First-principles data

1. adsorbed Co(CO)3(NO) on a fluorinated monoclinic HfO2 (-111) surface carrying 18.3 F atoms per nm², coverage 0.76 × 10¹⁴ cm⁻², molecular state: r²SCAN+rVV10 (remark: the surface is metastable, as it has a lower form) shortest nonbonded O···Hf distance between adsorbate O and surface Hf 3.54 angstrom